First-principles data

Calculations on VRe (Pm-3m) with PET-OMat-S (machine-learned potential) yield an energy relative to the Imma phase of -32.02 meV atom⁻¹.